PBEsol ΔSCF on r2SCAN+rVV10 geometries run on α-cristobalite SiO2(101) with 4.9 Q³ silanols/nm², C atom (in C10H10O3Sc; bonded to H, O and 2 C; one of 2 alike) of the adsorbed product of the step O-Sc(C5H5)2* + O3 → O-Sc(C5H5)(C5H5O3)* (earlier: ScCp3 binds at O-H and loses Cp as CpH), 0.61 nm⁻² coverage (remark: not checked against measurements; the product may have lower forms) finished: core-level C 1s binding-energy shift (relative to C bonded to H, 2 C and Sc in gaseous ScCp3) = 1.96 eV